Computed values

PBEsol predicts that the (010) face of K2BC3N3 (space group Fdd2) (6.6 Å thin film) has a surface energy of 0.2 J/m².

r2SCAN+D3(BJ) predicts that the (110) face of AlRhRuSi (space group F-43m) (6.2 Å thin film) has a surface energy of 2.2 J/m².

BLYP predicts that the (100) surface of YCuBi2 (space group P4/nmm) (9.0 Å film) (remark: doubtful: it includes the strain energy of another functional's geometry) has a surface energy of 0.4 J/m².

r2SCAN+SOC predicts that the (100) face of Sn2Nb (space group I4/mmm) (5.4 Å thin film) (remark: doubtful: it includes the strain energy of another functional's geometry) has a surface energy of 1.3 J/m².

PBEsol gives the (110) face of ZnCu2Au (space group Pmm2) (6.5 Å thin film) a surface energy of 1.2 J/m².

HSE06 gives the (010) face of IrF4 (space group Fdd2) (16.7 Å thin film) a surface energy of 0.7 J/m².

vdW-DF3-opt1 predicts that the (100) face of WZrGe (space group Pnma) (14.0 Å thin film) (remark: doubtful: it includes the strain energy of another functional's geometry) has a surface energy of 3.0 J/m².

SevenNet-l3i5 (machine-learned potential) predicts that the (11-20) face of CoPtGe (space group P3m1) (4.0 Å thin film) has a surface energy of 1.3 J/m².

PBEsol gives the (110) surface of Tl2Cu2GeTe4 (space group Fmm2) (16.5 Å film) a surface energy of 0.2 J/m².

PBEsol gives the (100) face of CuGe2P3 (space group Imm2) (7.6 Å thin film) a surface energy of 0.9 J/m².

PBEsol predicts that the (010) face of Pd7Cr3 (space group C2/m) (7.7 Å thin film) (remark: not the ground state) has a surface energy of 2.0 J/m².

HSE06 predicts that the (010) surface of V5Cu (space group Cmmm) (6.0 Å film) (remark: doubtful: it includes the strain energy of another functional's geometry) has a surface energy of 3.3 J/m².

PBEsol predicts that the (101) face of Ag2Au4Ca (space group I4/mmm) (8.5 Å thin film) has a surface energy of 1.0 J/m².

LDA predicts that the (001) face of CrSbS3 (space group Pnma) (6.3 Å thin film) (remark: doubtful: it includes the strain energy of another functional's geometry) has a surface energy of 0.3 J/m².

HSE12s+SOC predicts that the (110) surface of fluorite-type PtSn2 (space group Fm-3m) (9.1 Å film) (remark: doubtful: it includes the strain energy of another functional's geometry) has a surface energy of 0.7 J/m².

PBEsol gives the (111) face of Zn2Pd6B (space group Fm-3m) (4.6 Å thin film) a surface energy of 1.6 J/m².

HSE06 predicts that the (001) surface of CuPSe (space group Pnma) (5.4 Å film) (remark: doubtful: it includes the strain energy of another functional's geometry) has a surface energy of 1.0 J/m².

HSE06 gives the (10-10) face of SnRhLu (space group P-62m) (6.5 Å thin film) (remark: doubtful: it includes the strain energy of another functional's geometry) a surface energy of 1.5 J/m².

PBEsol predicts that the (11-20) face of Al2In2PAs3 (space group P3m1) (6.2 Å thin film) has a surface energy of 0.6 J/m².

PBEsol predicts that the (10-11) face of HfMgO3 (space group R-3) (17.5 Å thin film) has a surface energy of 1.6 J/m².

PET-OMat-S (machine-learned potential) predicts that the (11-20) face of AuK5P2 (space group R-3m) (11.1 Å thin film) has a surface energy of 0.3 J/m².

MS1 predicts that the (110) face of Ti5S4 (space group I4/m) (13.2 Å thin film) (remark: doubtful: it includes the strain energy of another functional's geometry) has a surface energy of 0.6 J/m².

HSE06 predicts that the (101) surface of TiCuSn4 (space group P4/mcc) (6.3 Å film) (remark: doubtful: it includes the strain energy of another functional's geometry) has a surface energy of 0.6 J/m².

r2SCAN predicts that the (11-20) face of trigonal K2SiH6 (10.6 Å thin film) has a surface energy of 0.5 J/m².

PET-OMat-S (machine-learned potential) predicts that the (100) face of Pd8Fe2Sb (space group C2/m) (13.3 Å thin film) has a surface energy of 1.7 J/m².

r2SCAN predicts that the (100) face of RhRu5 (space group C2/m) (14.1 Å thin film) has a surface energy of 3.1 J/m².

r2SCAN predicts that the (100) face of TaTiAlO6 (space group P42nm) (9.2 Å thin film) has a surface energy of 1.2 J/m².

PET-OMat-S (machine-learned potential) predicts that the (100) surface of NiAg2Al4 (space group I4mm) (7.1 Å film) (remark: doubtful: the cells may differ in a second way, such as a distortion that only some of them made, so their differences needn't come from the stated change) has a surface energy of 1.0 J/m².

HISS predicts that the (101) face of Ni4Co (space group I4/m) (8.8 Å thin film) (remark: doubtful: it includes the strain energy of another functional's geometry) has a surface energy of 1.2 J/m².

PBEsol gives the (100) face of GaZn3Cu (space group Cmcm) (6.4 Å thin film) a surface energy of 1.0 J/m².

vdW-DF2 gives the (11-20) face of AlInPSb (space group P3m1) (6.4 Å thin film) (remark: doubtful: it includes the strain energy of another functional's geometry) a surface energy of 0.5 J/m².

MS0 predicts that the (010) face of Bi2Rh2Sr (space group P21/m) (7.1 Å thin film) (remark: doubtful: it includes the strain energy of another functional's geometry) has a surface energy of 0.8 J/m².